C11H13NO (P21) was studied in r2SCAN+rVV10 shifted to the HSE06 gap, where its E_onset (direct absorption, α = 1/μm) equals 4.78 eV, its calculated offset of the absorption onset above the band gap equals 0.08 eV, its E_onset (direct absorption, α = 10/μm) equals 4.83 eV, its optical absorption coefficient for vertical transitions at a wavelength of 589 nm equals 0.00 per μm and its photovoltaic efficiency limit of a 0.5 μm film from direct optical transitions equals 0.0 %. AuHgO2 (P-1, triclinic) was studied in DFT-r2SCAN, where its Bader volume averaged over Hg sites equals 18.3 Å³, its Bader volume averaged over Au sites equals 19.7 Å³ and its Bader volume averaged over O sites equals 11.2 Å³. Within r2SCAN with spin–orbit coupling, SnLiRbSe3 (P21/m, monoclinic) is found to have a VB spin splitting of 0.00 meV, a valence-band spin-splitting coefficient α of 0.00 eV Å, a spin splitting of the conduction band of 0.00 meV and a conduction-band spin-splitting coefficient α of 0.00 eV Å. Within r2SCAN+U, Co2ZnSbO6 (P1, triclinic) is found to have a bulk modulus B of 169 GPa. FeRhPtZn (F-43m) was studied in DFT-r2SCAN, where its CIELAB lightness equals 79, its a* (CIELAB colour) equals 0.00, its CIE b* equals -4 and its CIELAB chroma C* equals 4. PtRhV (Cmcm, orthorhombic) was studied in DFT-r2SCAN, where its shear elastic modulus equals 113 GPa, its elastic modulus (E) equals 296 GPa, its Poisson coefficient equals 0.32, its theoretical density equals 13.9 g/cc, its bulk modulus of elasticity equals 268 GPa and its A_U equals 0.19. Within DFT-r2SCAN, Li6NI2Br (I4/m, tetragonal) is found to have a hull distance of 10 meV per atom, an atomization energy per atom of 2.90 eV/atom, a theoretical density of 3.27 g/cc and a spin-orbit-corrected formation energy per atom of -1.085 eV/atom. CdBeTe2 (Pna21) was studied in r2SCAN shifted to the HSE06 gap with spin–orbit coupling, where its refractive index n (λ → ∞) equals 2.66, its ε_∞ equals 7.08, its 589 nm refractive index equals 2.89, its Δn(λ → ∞) equals 0.054, its birefringence at a wavelength of 589 nm equals 0.078 and its E_onset (direct absorption, α = 1/μm) equals 2.67 eV. Within r2SCAN+U, Na2Ni(SeO3)2 (P-3) is found to have a magnitude of e²qQ/h at the O site of 8.05 MHz and a highest-frequency O NQR line of 2.37 MHz. AlZn4Sr2Ge3 (P-4m2, tetragonal) was studied in DFT-r2SCAN, where its real part of the relative permittivity at 633 nm equals 10 and its imaginary part of the dielectric function at 633 nm equals 21. Within DFT-HSE06, Ba6Ti5S15F (C2221) is found to have a calculated lowest direct bandgap of 1.08 eV. C13H16O4S (P21) was studied in r2SCAN+rVV10, where its hull distance equals 256 meV per atom, its atomization energy per atom equals 4.67 eV/atom and its theoretical density equals 1.44 g/cc. YSF (P63/mmc, hexagonal) was studied in DFT-r2SCAN, where its EFG tensor eigenvalue V_zz for S equals 0.87 ×10²¹ V/m², its electric field gradient asymmetry η at the sulfur nucleus equals 0.00, its magnitude of e²qQ/h at the S site equals 1.46 MHz and its highest-frequency S NQR line equals 0.732 MHz. (H3O)Ga(H5O2)F5·2H2O (Pc) was studied in r2SCAN+rVV10, where its shortest O–H bond length equals 0.98 Å, its shortest H–F bond length equals 1.52 Å and its shortest Ga–F bond length equals 1.87 Å. C16H16Cl2O2Sn (Cc, monoclinic) was studied in r2SCAN+rVV10 shifted to the HSE06 gap, where its E_onset (direct absorption, α = 1/μm) equals 5.20 eV, its calculated offset of the absorption onset above the band gap equals 0.01 eV, its E_onset (direct absorption, α = 10/μm) equals 5.68 eV, its optical absorption coefficient for vertical transitions at a wavelength of 589 nm equals 0.00 per μm and its photovoltaic efficiency limit of a 0.5 μm film from direct optical transitions equals 0.0 %. Within DFT-r2SCAN, GeSeCl2 (Pnna, orthorhombic) is found to have an E_g (r2SCAN, no SOC) of 2.73 eV. Within DFT-r2SCAN, BaPdH4 (Cmcm) is found to have an imaginary part of the dielectric constant due to interband transitions at 3 eV of 1.6 and an imaginary part of the dielectric constant due to interband transitions at 5 eV of 2.5. TaYbBa2O6 (I4/m, tetragonal) was studied in DFT-r2SCAN, where its Yb magnetic moment equals 0.94 μ_B. Within r2SCAN+rVV10, C5H7N2O3PZn (P21/c, monoclinic) is found to have a second-order elastic constant C11 of 28.0 GPa, a second-order elastic constant C12 of 14.3 GPa, a second-order elastic constant C13 of 12.9 GPa, a second-order elastic constant C22 of 26.9 GPa, a second-order elastic constant C23 of 13.6 GPa and a second-order elastic constant C33 of 34.7 GPa. TiKBr3 (P1, triclinic) was studied in r2SCAN+U+rVV10, where its second-order elastic constant C24 equals 0.1 GPa, its second-order elastic constant C25 equals 0.2 GPa, its second-order elastic constant C26 equals -0.2 GPa, its second-order elastic constant C34 equals -0.1 GPa, its second-order elastic constant C35 equals 0.2 GPa and its second-order elastic constant C36 equals -0.2 GPa. Zr4ON3F5 (P21/c, monoclinic) was studied in r2SCAN shifted to the HSE06 gap, where its E_onset (direct absorption, α = 1/μm) equals 3.77 eV, its calculated offset of the absorption onset above the band gap equals 0.15 eV, its E_onset (direct absorption, α = 10/μm) equals 4.42 eV, its optical absorption coefficient for vertical transitions at a wavelength of 589 nm equals 0.00 per μm and its photovoltaic efficiency limit of a 0.5 μm film from direct optical transitions equals 0.3 %. Within r2SCAN+rVV10, PtZnCl6 (C2, monoclinic) is found to have a Bader volume averaged over Zn sites of 10.2 Å³, a Bader volume averaged over Pt sites of 14.1 Å³ and a Bader volume averaged over Cl sites of 26.5 Å³. Within r2SCAN+rVV10, C7H3Li2NO4 (C2/c, monoclinic) is found to have a DOS effective mass m_d* of the conduction band of 9.0 m_e, a CB effective density of states at 300 K of 6.8e+20 cm^-3, a spacing of the two lowest CBs of 0.00 eV, an effective hole mass of 34 m_e, a DOS effective mass m*_DOS (holes) of 19 m_e and a valence-band effective DOS at 300 K of 2.1e+21 cm^-3. Within DFT-r2SCAN, Ga2ScSr (P4/mmm, tetragonal) is found to have a Sc 3d electron count per atom (filled states) of 1.8, a barycentre of the filled part of the Sc 3d band referenced to the Fermi energy of -1.88 eV, a Ga 4s electron count per atom (filled states) of 1.4, a barycentre of the filled part of the Ga 4s band referenced to the Fermi energy of -6.18 eV, a Ga 4p electron count per atom (filled states) of 2.6 and a barycentre of the filled part of the Ga 4p band referenced to the Fermi energy of -2.05 eV. Bi2Ba5OS (P4/mmm, tetragonal) was studied in r2SCAN+rVV10, where its hull distance equals 73 meV per atom, its atomization energy per atom equals 4.28 eV/atom, its theoretical density equals 5.77 g/cc and its spin-orbit-corrected formation energy per atom equals -1.805 eV/atom. Within r2SCAN+rVV10, Ag2Hg2I3 (C2/m) is found to have an enthalpy of formation of -0.14 eV/atom. Within DFT-r2SCAN, Pd2IrLa3 (Cmmm, orthorhombic) is found to have a volume-specific absorption cross-section σ_abs/V of a small sphere in H₂O (400–700 nm) of 16 μm²/μm³ and a volume-specific absorption cross-section σ_abs/V of a small sphere in H₂O (700–1350 nm) of 7.0 μm²/μm³. antiperovskite AlGd3C was studied in DFT-r2SCAN, where its second-order elastic constant C11 equals 157 GPa, its second-order elastic constant C12 equals 34.1 GPa and its second-order elastic constant C44 equals 55.9 GPa. In2ZnPdBa (P4/nmm, tetragonal) was studied in DFT-r2SCAN, where its volume-specific absorption cross-section σ_abs/V of a small sphere in H₂O (400–700 nm) equals 29 μm²/μm³ and its volume-specific absorption cross-section σ_abs/V of a small sphere in H₂O (700–1350 nm) equals 4.4 μm²/μm³. Within DFT-r2SCAN, SrCaCu2Sb2 (P-3m1) is found to have an imaginary part of the dielectric constant due to interband transitions at 0.5 eV of 0.00, an imaginary part of the dielectric constant due to interband transitions at 0.75 eV of 0.00, an imaginary part of the dielectric constant due to interband transitions at 1 eV of 0.03, an imaginary part of the dielectric constant due to interband transitions at 1.25 eV of 0.25, an imaginary part of the dielectric constant due to interband transitions at 1.5 eV of 1.7 and an imaginary part of the dielectric constant due to interband transitions at 2 eV of 19. Mn2Sr5N6 (C2/c, monoclinic) was studied in DFT-r2SCAN, where its Mn 3d electron count per atom (filled states) equals 5.2, its centre of gravity of the occupied Mn 3d states with respect to the top of the valence band equals -3.20 eV, its N 2p electron count per atom (filled states) equals 4.5 and its centre of gravity of the occupied N 2p states with respect to the top of the valence band equals -3.07 eV. NiCo8 (I4/mmm, tetragonal) was studied in DFT-r2SCAN, where its bulk modulus B equals 205 GPa.